Simulation summary

At the DFT (LDA) level, B3 beryllium sulfide shows a mh* (harmonic average over directions) of 0.447 m_0.